Computed values

DFT-PBEsol predicts that a sheet of AgGaSeTe (on the lattice of InGaSeTe) has a work function φ of 5.18 eV.
PBEsol+D3(BJ) predicts that a two-dimensional (2D) nanosheet of BiSb₃Te₆ (both in-plane lattice constants changed by +1%) has an IP of 5.10 eV.